Computed values

clean (0001) surface of ruthenium, Al atom (in C2H6Al; bonded to 2 C, and to 3 Ru of the surface) of the adsorbed product of the step AlMe3 → AlMe2* + Me*, adsorbed at an areal density of 0.99/nm² by PBEsol ΔSCF on r²SCAN+rVV10 geometries (remark: its lab check passed, but had no case like this; its calibration, in a metal, may not carry over; the product may have lower forms) => aluminum 2p3/2 electron binding energy below the Fermi level after calibration against a single experimental peak 72.50 eV
NH2/NH-terminated β-Si3N4(0001) with 6.0 NH2 nm⁻² and 6.0 NH nm⁻², Al atom (bonded to O and 2 C, and to N of the surface) of intact adsorbed AlMe2(OiPr), adsorbed at an areal density of 0.67/nm² by PBEsol ΔSCF on r²SCAN+rVV10 geometries (remark: its lab check passed, but had no case like this; its calibration, in a metal, may not carry over) => Al 2p3/2 BE (vs. E_vac of the adsorbate-free surface, one-point calibration to experiment) 76.53 eV
dried amorphous SiO2, with strained, exposed Si and 1.4 free OH per nm², Al atom (in C5H13AlO; bonded to 2 C and O, and to O of the surface) of reacted AlMe2(OiPr) (inserted into a surface Si-O bond), coverage 0.69 per nm² by r²SCAN ΔSCF on r²SCAN+rVV10 geometries (remark: its lab check passed, but had no case like this; one small patch, and a learned potential made the glass; the surface is metastable, as it has a lower form; its calibration, in a metal, may not carry over; other products may be lower) => Al 2p3/2 BE (vs. E_vac of the adsorbate-free surface, one-point calibration to experiment) 79.06 eV
clean (111) surface of aluminum, surface Al atom (bonded to 10 Al, and to Mo of the adsorbate; 2.2 Å below the adsorbate-free surface's top heavy atom) beside the adsorbed product of the step MoO2Cl* → MoO2* + Cl* (earlier: MoO2Cl2 dissociates at its bond to Cl), adsorbed at an areal density of 0.91/nm² by PBEsol ΔSCF on r²SCAN+rVV10 geometries (remark: its lab check passed, but had no case like this; the product may have lower forms) => aluminum 2p3/2 electron binding energy below the Fermi level after calibration against a single experimental peak 72.56 eV, Al 2p3/2 BE shift from the substrate signal -0.08 eV
clean AlN(10-10), surface Al atom (bonded to 3 N, and to O of the adsorbate; 0.1 Å below the adsorbate-free surface's top heavy atom) beside intact adsorbed MeOH, adsorbed at an areal density of 1.08/nm² by r²SCAN ΔSCF on r²SCAN+rVV10 geometries (remark: its lab check passed, but had no case like this; its calibration, in a metal, may not carry over; at best metastable, as a reacted form is lower) => Al 2p3/2 BE (vs. E_vac of the adsorbate-free surface, one-point calibration to experiment) 78.17 eV
TiSi2(001) (Strukturbericht C54, clean surface), Al atom (in AlCl3; bonded to 3 Cl, and to 2 Si and 2 Ti of the surface) of reacted AlCl3 (inserted into a surface bond), adsorbed at an areal density of 0.64/nm² by PBEsol ΔSCF on r²SCAN+rVV10 geometries (remark: its lab check passed, but had no case like this; the thin slab distorts; the surface is metastable, as it has a lower form; its calibration, in a metal, may not carry over; other products may be lower) => aluminum 2p3/2 electron binding energy below the Fermi level after calibration against a single experimental peak 74.30 eV
clean RuAl(110), surface Al atom (bonded to 6 Ru and 3 Al, and to S of the adsorbate; level with the adsorbate-free surface's top heavy atom) beside reacted COS (split into CO (on Ru) and S (on Al and Ru)), adsorbed at an areal density of 1.00/nm² by r²SCAN ΔSCF on r²SCAN+rVV10 geometries (remark: its lab check passed, but had no case like this; its calibration, in a metal, may not carry over; other products may be lower) => aluminum 2p3/2 electron binding energy below the Fermi level after calibration against a single experimental peak 72.32 eV
bare alpha-Al2O3 (0001), surface Al atom (bonded to 3 O, and to I of the adsorbate; 0.6 Å above the adsorbate-free surface's top heavy atom; one of 2 alike) beside reacted SiH2I2 (split into SiH (on O), H (on Al) and 2 × I (on Al)), adsorbed at an areal density of 0.73/nm² by r²SCAN ΔSCF on r²SCAN+rVV10 geometries (remark: its lab check passed, but had no case like this; its calibration, in a metal, may not carry over; other products may be lower) => Al 2p3/2 BE (vs. E_vac of the adsorbate-free surface, one-point calibration to experiment) 78.22 eV